DFT results

## Ru₅NbSi₄(110) slab in P4/mmm, 8.2 Å thick
PET-OMAD-S (machine-learned potential) results
surface energy γ: 2.15 J/m²

## CoCrP2 in P21/m, (001) surface, 11.6 Å film
r²SCAN results
remark: doubtful: the cells may be in different spin or electronic states, so their differences needn't come from the stated change
surface energy γ: 2.01 J/m²